Calculated properties

We ran HSE on CsNaGeF6 (P312) and found that its average electron effective mass is 0.59 m_e.
When CsGeN (P4/nmm) is calculated with GGA-PBEsol (remark: doubtful: the cells may differ in a second way, such as a distortion that only some of them made, so their differences needn't come from the stated change), the average electron effective mass is 1.59 m_e.
When CsBrF2 (P63/mmc, #194) is calculated with BLYP, the average electron effective mass is 1.25 m_e.
We ran non-SCC DFTB+LJ (tight binding) on C30H18 (C2/c) (at 4 GPa) and found that its average electron effective mass is 3.18 m_e.
When K2PdH3Cl (Amm2) is calculated with DFT-LDA, the average electron effective mass is 0.44 m_e.
Experimentally, WO3 (P21/c) has an electron mass of 0.9 m_e (298 K, approximate value). When hexagonal WO3 (P6/mmm) is calculated with DFT-LDA, the average electron effective mass is 0.22 m_e.
We ran HSE on ZnPbSeTe (P3m1, #156) and found that its average electron effective mass is 0.44 m_e.
When MgSnH6 (P312) is calculated with GGA-PBEsol, the average electron effective mass is 0.24 m_e.
When C3H5ClN2Se (P21/c, #14) is calculated with HSE06+D3, the average electron effective mass is 2.28 m_e.
We ran r²SCAN on Ca3Sn2O7 (I4/mmm, #139) and found that its average electron effective mass is 0.35 m_e.
When Nb3VS10 (Pm) is calculated with TASK (remark: doubtful), the average electron effective mass is 1.29 m_e.
When PbSnS2 (Amm2, #38) (in the unit cell of PbSnSe2) is calculated with rVV10 (remark: doubtful), the average electron effective mass is 0.19 m_e.
We ran r²SCAN+D3(BJ) on C6H5BrN2 (P-1, #2) (at 4 GPa) (remark: doubtful) and found that its average electron effective mass is 1.36 m_e.
We ran GLLB-SC on NiAs-type magnesium telluride (P63/mmc, #194) and found that its average electron effective mass is 0.32 m_e.
When Pb2SnZnTe4 (Pm, #6) is calculated with TASK, the average electron effective mass is 0.36 m_e.
We ran GGA-PBEsol on AlSnO3 (P-31m, #162) and found that its average electron effective mass is 0.31 m_e.
We ran r²SCAN on Au2AlAsSe4 (I-4, #82) (remark: doubtful) and found that its average electron effective mass is 0.56 m_e.
We ran HISS on C12H9NOS2 (P21/c, #14) (at 2 GPa) and found that its average electron effective mass is 3.38 m_e.
When CdI2-type silicon disulfide (at 8 GPa) is calculated with r²SCAN+D3(BJ), the average electron effective mass is 0.33 m_e.
We ran TPSS on ordered Si0.375Ge0.625O2 (P1, #1) (at 6 GPa) and found that its average electron effective mass is 0.44 m_e.
When BaNa2HfSe4 (I-42m, #121) is calculated with r²SCAN, the average electron effective mass is 2.42 m_e.
We ran optB88-vdW on Hf3ZrS8 (R-3m) (+3.6% uniaxial strain along [1-100]) and found that its average electron effective mass is 0.49 m_e.
We ran r²SCAN on tetragonal zinc phosphide (at 20 GPa) and found that its average electron effective mass is 0.28 m_e.
When GaAl5P4As2 (Cm, #8) ((001) plane strained biaxially by +1%) is calculated with r²SCAN, the average electron effective mass is 0.27 m_e.